Simulation summary

Compound & Symmetry & Case & Functional & Mass-weighted displacement ΔQ between charge states +1 and 0 [amu^½ Å] & Largest single-atom relaxation between charge states +1 and 0 [Å] \\
\hline
C & Fd-3m & As on C's site next to a vacancy of C, net spin 2 μB at charge +1 and 1 μB at charge 0 & HSE06 & 0.25 & 0.03 \\